Simulation summary

- MoOCl2 adsorbed on Si-terminated tetragonal MoSi2(112): optB88-vdW//rev-vdW-DF2 (remark: the same calculation in rev-vdW-DF2 missed its lab check; some starts fell apart, so it may be short-lived) adsorbate binding energy (negative = attractive) -3.98 eV, E_form using solid Mo and HCl, H2O and H2 gases as references -3.21 eV
- MgCp2 adsorbed on dried amorphous SiO2, with strained, exposed Si and 1.4 free OH per nm², associative (non-dissociative) adsorption at 0.69 nm⁻²: HSE06-D3//r²SCAN+rVV10 (remark: the same calculation in r2SCAN+rVV10 missed its lab check; partly dissociated, with a bond stretched by over 18%; one small patch, and a learned potential made the glass; the surface is metastable, as it has a lower form; at best metastable, as a reacted form is lower in r2SCAN+rVV10) electronic adsorption energy ΔE_ads, exothermic negative -1.19 eV
- Al(N(CH3)2)(CH3)2 adsorbed on Mo(111): r²SCAN+rVV10//rev-vdW-DF2 (remark: the same calculation in rev-vdW-DF2 missed its lab check) adsorbate binding energy (negative = attractive) -4.09 eV, E_form using solid Al and CH4, NH3 and H2 gases as references -0.88 eV
- HfCl4 adsorbed on hydroxylated α-Al2O3(0001), with 15.3 bridging OH per nm², coverage 0.73 per nm², intact: r²SCAN+rVV10 (remark: not checked against measurements) electronic adsorption energy ΔE_ads, exothermic negative -2.66 eV
- adsorbed N2 on a hydroxylated monoclinic HfO2(-111) slab with 2.3 terminal OH, 2.3 bridging OH and 2.3 H2O per square nanometre, associative (non-dissociative) adsorption at 0.76 nm⁻²: r²SCAN+rVV10 (remark: not checked against measurements) electronic adsorption energy ΔE_ads, exothermic negative -0.30 eV
- NO/CoSi2(111), clean surface, Si-Co-Si trilayer termination, associative (non-dissociative) adsorption at 0.91 nm⁻²: rev-vdW-DF2 (remark: not checked against measurements) electronic adsorption energy ΔE_ads, exothermic negative -2.06 eV
- Zr(NEtMe)4 adsorbed on Ru(0001), with a full layer of H in fcc hollows, associative (non-dissociative) adsorption at 0.63 nm⁻²: vdW-DF2 (remark: not checked against measurements) electronic adsorption energy ΔE_ads, exothermic negative -0.91 eV
- EtSH adsorbed on Si(110), with one H on each top Si atom, associative (non-dissociative) adsorption at 0.80 nm⁻²: HSE06-D3//r²SCAN+rVV10 (remark: not checked against measurements) electronic adsorption energy ΔE_ads, exothermic negative -0.35 eV
- O2 adsorption complex on clean Ir(111), associative (non-dissociative) adsorption at 0.98 nm⁻²: r²SCAN+rVV10 (remark: this method missed its lab check) electronic adsorption energy ΔE_ads, exothermic negative -1.36 eV
- XeF2 on the fully Si–OH terminated 4H-SiC(0001) surface, associative (non-dissociative) adsorption at 1.02 nm⁻²: ωB97M-V//r²SCAN+rVV10 (remark: not checked against measurements; an idealized termination) electronic adsorption energy ΔE_ads, exothermic negative -0.35 eV
- C2H2 adsorbed on the hydroxylated monoclinic ZrO2 (-111) surface (4.5 bridging OH/nm²), associative (non-dissociative) adsorption at 0.75 nm⁻²: r²SCAN+rVV10 (remark: not checked against measurements; a bond of the surface opens) electronic adsorption energy ΔE_ads, exothermic negative -0.65 eV
- SiHI3/CoSi(100) with mixed Co/Si termination: r²SCAN+rVV10//rev-vdW-DF2 (remark: the same calculation in rev-vdW-DF2 missed its lab check; an adsorbate has partly split; some starts fell apart, so it may be short-lived; the slab's lower magnetic state isn't used) adsorbate binding energy (negative = attractive) -3.02 eV, formation energy referenced to gas-phase HI, SiH4 and H2 -5.13 eV
- HBr adsorbed on fluorinated β-Ga2O3(010), with 2.9 terminal F and 8.7 bridging F per nm², coverage 0.73 per nm², intact: HSE06-D3//r²SCAN+rVV10 (remark: not checked against measurements; the surface is metastable, as it has a lower form; at best metastable, as a reacted form is lower in r2SCAN+rVV10) electronic adsorption energy ΔE_ads, exothermic negative -0.67 eV
- CH4_ads on rhodium (111): optB88-vdW//rev-vdW-DF2 (remark: the same calculation in rev-vdW-DF2 missed its lab check) adsorbate binding energy (negative = attractive) -0.19 eV
- (benzene)(1,3-cyclohexadiene)ruthenium adsorbed on amorphous Si3N4 with 4.3 NH2 and 4.3 NH per nm², associative (non-dissociative) adsorption at 0.86 nm⁻²: r²SCAN+rVV10 (remark: not checked against measurements; one small patch, and a learned potential made the glass; the surface is metastable, as it has a lower form) electronic adsorption energy ΔE_ads, exothermic negative -0.91 eV
- Ni(Me-amd)2 adsorbed on Al/Ni-terminated NiAl(110), Me-amd: N,N'-dimethylacetamidinate: rev-vdW-DF2 (remark: this method missed its lab check) adsorbate binding energy (negative = attractive) -3.33 eV, E_form using solid Ni and CH4, NH3 and H2 gases as references 7.11 eV
- ZrCp(NMe2)3 adsorbed on bare rutile TiO2(110), associative (non-dissociative) adsorption at 0.87 nm⁻²: r²SCAN+rVV10 (remark: not checked against measurements; depends on the slab's thickness; at best metastable, as a reacted form is lower in r2SCAN+rVV10) electronic adsorption energy ΔE_ads, exothermic negative -1.52 eV
- SiCl3N(CH3)2 on Si-terminated tetragonal WSi2(112): optB88-vdW//rev-vdW-DF2 (remark: the same calculation in rev-vdW-DF2 missed its lab check) adsorbate binding energy (negative = attractive) -1.05 eV, E_form relative to CH4, NH3, SiH4, HCl and H2 gases -2.27 eV
- AlH(CH3)Cl/Al3Ti(110) (Al-terminated): optB88-vdW//rev-vdW-DF2 (remark: the same calculation in rev-vdW-DF2 missed its lab check; some starts fell apart, so it may be short-lived) adsorbate binding energy (negative = attractive) -1.75 eV, E_form using solid Al and CH4, HCl and H2 gases as references -1.99 eV
- Al(CH3)F2 adsorbed on Al-terminated γ-TiAl(110): rev-vdW-DF2 (remark: this method missed its lab check) adsorbate binding energy (negative = attractive) -1.89 eV, E_form using solid Al and CH4, HF and H2 gases as references -3.94 eV